r2SCAN+rVV10 run on unsupported (010) nanosheet comprising 6 cationic layers of orthorhombic Pca21-Hf0.5Zr0.5O2, polar axis c, Hf and Zr in alternate planes, 2×1 cell, bare, doped with 1 La for Hf and 1 interstitial H per 53 Å² cell, dopants in the middle layers (remark: not checked against measurements; the doped film is only metastable; includes a lasting rearrangement of the host) finished: solution energy (taking up hexagonal La2O3 and H2O and giving off monoclinic HfO2) = -0.525 eV per La, magnitude of the change on doping in the vacuum-level step = 0.43 eV
one-shot HSE06 on r2SCAN+rVV10 orbitals and geometries run on unsupported (0001) nanosheet of 7 cation layers taken from the wurtzite polymorph of AlN (P6_3mc), 2×2 slab, 3 OH⁻ on the positive face and 3 H⁺ on the negative face, 1 La on the Al sublattice per 33 Å² cell, in the outermost cation layer next to the OH⁻-covered face (remark: not checked against measurements; includes a lasting rearrangement of the host) finished: solution energy (taking up rock-salt LaN and giving off wurtzite AlN) = -1.895 eV per La
PBEsol on r2SCAN+rVV10 geometries run on unsupported (100) nanosheet comprising 6 cationic layers of orthorhombic Pca21-HfO2, polar axis c, 1×2 cell, bare, doped with 1 La for Hf and 1 F for O per 51 Å² cell, dopants in the middle layers (remark: not checked against measurements) finished: solution energy (taking up hexagonal La2O3 and HF and giving off monoclinic HfO2 and H2O) = -0.084 eV per La, magnitude of the change on doping in the vacuum-level step = 0.11 eV
r2SCAN+rVV10 run on isolated slab with 6 metal-atom layers built from bulk P21/c ZrO2 in the (-111) orientation, bare, doped with 1 La for Zr and 1 F for O per 44 Å² cell, dopants in the middle layers (remark: not checked against measurements) finished: solution energy (taking up hexagonal La2O3 and HF and giving off monoclinic ZrO2 and H2O) = 0.004 eV per La, magnitude of the change on doping in the vacuum-level step = 0.38 eV
LDA on r2SCAN+rVV10 geometries run on unsupported ultrathin film of rutile-phase TiO2 (P42/mnm) consisting of 6 cation planes parallel to (110), 1 La (on Ti) + 1 H (interstitial) per 38 Å² 2×1 cell, clean faces, dopants in the first cation layer (remark: not checked against measurements) finished: solution energy (taking up hexagonal La2O3 and H2O and giving off rutile TiO2) = -0.554 eV per La, change on doping in the vacuum-level step (face near the dopants minus far face) = -2.62 eV